Pd6SiGe2 (P-6) was studied in DFT-r2SCAN (remark: doubtful: it includes the strain energy of another functional's geometry), where its mixing energy relative to Pd2Ge and Pd2Si in the P31m structure equals 4.116 meV/atom.